[ωB97M-V//r²SCAN+rVV10] alpha-cristobalite SiO₂ (101) surface, single silanol coverage 4.9 /nm², reaction O-Ni(iPr-amd)* + H2S → O-Ni(SH)* + HiPr-amd (co-reactant's ligand exchange; following O-H* + Ni(iPr-amd)2 → O-Ni(iPr-amd)* + HiPr-amd; the grafted Ni is bonded to one O and one OH of the surface; iPr-amd = N,N'-diisopropylacetamidinato), 1.63 nm² surface cell (remark: not checked against measurements; the reference surface isn't in its lowest form; the reference surface relaxed to a lower form): adsorption energy prior to reaction, negative for binding = -0.36 eV, energy of reaction between isolated reactants and isolated products = 0.42 eV, energy of reaction from isolated reactants to adsorbed products, before any product desorbs = -0.68 eV, energy needed to release the adsorbed product into the gas phase = 1.09 eV